Formula & Symmetry & Method & Volume [Å³/atom] \\
\hline
CuIr4Ti5 & P4/mmm & r2SCAN meta-GGA & 14.8 \\